Compound & System & Functional & Remark & Result \\
\hline
amorphous TiO$_2$ surface with an OH density of 4.1 nm⁻² & reaction [C4H9O3P]H* + Ru(EtCp)2 → [C4H9O3P]Ru(EtCp)* + EtCpH (Ru(EtCp)2 = bis(ethylcyclopentadienyl)ruthenium) at a full inhibitor layer of butylphosphonic acid (bound by BuPO3H2 + OH* → PC4H10O3* + H2O; 3.4 per nm²), 1.46 nm² cell, gas at 10 Pa & transition-state theory on HSE06-D3(BJ)//r²SCAN+rVV10 & not checked against measurements; one patch of a glass that a learned potential made; with estimated vibrations & 250 °C desorption rate constant of the gaseous product, as log10(k/s⁻¹) 7.8 \\
bare β-Mo2N(001) & reaction SiMe3(NMe2) → C5H14NSi* + H* (by C-H scission, on the surface's metal atoms; SiMe3(NMe2) = (dimethylamino)trimethylsilane), 1.44 nm² cell & r²SCAN+rVV10 & not checked against measurements; r2SCAN+rVV10's magnetism here may be an artefact; the slab has a lower form & ΔE, separated reactants → adsorbed products -2.07 eV \\
TiN(111) with a complete layer of O on the next layer's N sites and H on every third O, carrying the product of O-H* + MoF$_6$ → O-MoF$_5$* + HF & reaction MoF5* + H2 → MoHF4* + HF, 0.93 nm² cell, gas at 10 Pa & transition-state theory on optB88-vdW//r²SCAN+rVV10 & not checked against measurements & activation energy of the reaction from the adsorbed state, from the local Arrhenius slope at 250 °C 1.59 eV; log10 of the surface reaction rate constant relative to the adsorbed state, k in s⁻¹, T = 250 °C -5.7; base-10 logarithm of the reverse rate coefficient in s⁻¹ at 250 °C 7.2; log10 of the reactive sticking coefficient at 250 °C -17.8 \\
amorphous Al$_2$O$_3$ surface with an OH density of 7.2 nm⁻² & reaction O-H* + MoO2Cl2 → O-MoO2Cl* + HCl at a full inhibitor layer of octylphosphonic acid (bound by OctPO3H2 → OctPO3H2*; 4.5 per nm²), 1.11 nm² cell, gas at 10 Pa & transition-state theory on ωB97M-V//r²SCAN+rVV10 & not checked against measurements; an unconfirmed saddle; one patch of a glass that a learned potential made; the reference layer relaxed to a lower form; the slab has a lower form; with estimated vibrations & log10(net TOF / s⁻¹) at 250 °C, without competing reactions -17.1; log10(net TOF / s⁻¹) at 400 °C, without competing reactions -13.3; log10(net TOF / s⁻¹) at 550 °C, without competing reactions -10.9 \\
amorphous SiO$_2$ surface with an OH density of 4.1 nm⁻² & MoCl5 adsorbed on a full inhibitor layer of octylphosphonic acid (bound by OctPO3H2 + OH* → PC8H18O3* + H2O; 4.1 per nm²), 1.45 nm² cell, gas at 10 Pa & transition-state theory on r²SCAN+rVV10 & not checked against measurements; one patch of a glass that a learned potential made; the slab has a lower form; with estimated vibrations & log10 θ$_{mol}$,eq (fractional, non-reactive) at 400 °C -9.3 \\
amorphous HfO$_2$ surface with an OH density of 6.7 nm⁻² & reaction [C5H7O2]* + Hf(NEtMe)4 → NEtMe* + [C5H7O2]Hf(NEtMe)3* (Hf(NEtMe)4 = tetrakis(ethylmethylamido)hafnium) at a full inhibitor layer of acetylacetone (enol) (bound by Hacac + OH* → C5H7O2* + H2O; 3.3 per nm²), less one molecule per cell,, 1.19 nm² cell, gas at 10 Pa & transition-state theory on r²SCAN+rVV10 & not checked against measurements; crowded by its periodic images; from a constrained structure, not a true saddle; one patch of a glass that a learned potential made; other bonds change too; with estimated vibrations & log10(net TOF / s⁻¹) at 350 °C, without competing reactions -20.2 \\
bare Ta(110) & tricarbonyl(trimethylenemethane)ruthenium adsorbed, 1.23 nm² cell & optB88-vdW//r²SCAN+rVV10 & not checked against measurements; the adsorbed molecule has a nearly broken bond & molecular adsorption energy (negative if bound) -6.72 eV \\
NH$_2$/NH-terminated amorphous Si$_3$N$_4$ (4.3 NH$_2$/nm², 4.3 NH/nm²) & reaction [C9H21NO3Si]H* + HfCl4 → [C9H21NO3Si]HfCl3* + HCl at a full inhibitor layer of (3-aminopropyl)triethoxysilane (bound by APTES → SiC9H22NO3* + H*; 1.7 per nm²), 1.16 nm² cell, gas at 10 Pa & transition-state theory on optB88-vdW//r²SCAN+rVV10 & not checked against measurements; from a constrained structure, not a true saddle; its edge-sharing tetrahedra may be unusually reactive; one patch of a glass that a learned potential made; the products lie above the transition state; the reference layer relaxed to a lower form; the slab has a lower form; with estimated vibrations & log10 of the surface reaction rate constant relative to the adsorbed state, k in s⁻¹, T = 250 °C -2.2 \\
clean (0001) facet of Ru & reaction [C4H9S]* + TiI4 → I* + [C4H9S]TiI3 at a full inhibitor layer of butanethiol (bound by BuSH → C4H9S* + ½ H2; 5.7 per nm²), less one molecule per cell,, 1.57 nm² cell & optB88-vdW//r²SCAN+rVV10 & not checked against measurements; from a constrained structure, not a true saddle; the products lie above the transition state; the top may be a constrained point on the way into the layer & TS energy relative to separated reactants -0.04 eV \\
hydroxylated monoclinic ZrO2(-111), with 4.5 bridging OH per nm², carrying the product of O-H* + MoCp2H2 → O-MoH2(C5H5)* + CpH & reaction MoH2(C5H5)* + H2 → MoH3(C5H5)* + H* (with that H on an atom that held the fragment), 1.33 nm² cell, gas at 10 Pa & transition-state theory on ωB97M-V//r²SCAN+rVV10 & not checked against measurements; a higher saddle may lie on the way; an unconfirmed saddle; from a constrained structure, not a true saddle & activation energy of the reaction from the adsorbed state, from the local Arrhenius slope at 250 °C 0.48 eV; log10 of the surface reaction rate constant relative to the adsorbed state, k in s⁻¹, T = 250 °C 6.6; base-10 logarithm of the reverse rate coefficient in s⁻¹ at 250 °C 1.9; log10 of the site-normalised forward rate (s⁻¹) at 250 °C, reverse step neglected -1.0 \\
OH-terminated wz-CoO(0001), 5.7 bridge-bonded OH per nm², a model for cobalt's native oxide & reaction O-H* + Ru(tmm)(CO)3 → O-Ru(CO)3(tmm·H)* (Ru(tmm)(CO)3 = tricarbonyl(trimethylenemethane)ruthenium) at a full inhibitor layer of ethanol (bound by EtOH + OH* → C2H5O* + H2O; 5.7 per nm²), less one molecule per cell,, 1.40 nm² cell, gas at 10 Pa & transition-state theory on optB88-vdW//r²SCAN+rVV10 & not checked against measurements; a higher saddle may lie on the way; from a constrained structure, not a true saddle; the constraint may raise the top; this method nearly closes the oxide's gap; with estimated vibrations & log10 of the surface reaction rate constant relative to the adsorbed state, k in s⁻¹, T = 250 °C -12.3 \\
clean (100) facet of Cu & HfCl4 adsorbed on a full inhibitor layer of butanethiol (bound by BuSH → C4H9S* + ½ H2; 5.9 per nm²), less one molecule per cell,, 1.01 nm² cell & r²SCAN+rVV10 & not checked against measurements; the adsorbed precursor has a lower state, perhaps behind a barrier; the reference layer relaxed to a lower form & molecular adsorption energy (negative if bound) -0.44 eV \\
Si0.5Ge0.5(100), with OH on each dimer's Si and H on its Ge, on alternate sides of the row & reaction Ge-H* + MoOCl4 → Ge-MoOCl3* + HCl, 1.22 nm² cell & optB88-vdW//r²SCAN+rVV10 & r2SCAN+rVV10 missed its lab check on barriers; one random arrangement of the alloy & TS energy relative to separated reactants -0.84 eV \\
clean (110) facet of W & reaction AlEt3 → AlEt2* + Et* (AlEt3 = triethylaluminium) at a full inhibitor layer of aniline (bound by aniline → C6H6N* + ½ H2; 2.7 per nm²), 1.48 nm² cell, gas at 10 Pa & transition-state theory on optB88-vdW//r²SCAN+rVV10 & not checked against measurements; an unconfirmed saddle; the product can fall back, so it assumes a further step that takes 1 s; with estimated vibrations & log10(net TOF / s⁻¹) at 150 °C, without competing reactions -24.3; log10(net TOF / s⁻¹) at 250 °C, without competing reactions -22.0; log10(net TOF / s⁻¹) at 350 °C, without competing reactions -20.9 \\
bare CoSi2(111), ending in a Si-Co-Si trilayer & reaction [C6H5N]H* + MoO2Cl2 → [C6H5N]MoOCl2(OH)* at a full inhibitor layer of aniline (bound by aniline → C6H6N* + H*; 3.6 per nm²), 1.10 nm² cell, gas at 10 Pa & transition-state theory on optB88-vdW//r²SCAN+rVV10 & not checked against measurements; an unconfirmed saddle; with estimated vibrations & log10 of the surface reaction rate constant relative to the adsorbed state, k in s⁻¹, T = 400 °C -1.5 \\
uncovered cubic TaN(100) in a distorted form & reaction MoOCl4 → MoCl4* + O*, 1.54 nm² cell & r²SCAN+rVV10 & not checked against measurements; a structure isn't fully relaxed; the ideal slab's distortion is peculiar to this cell & reaction energy from the separated reactants to the adsorbed products, with the surface annealed -7.95 eV \\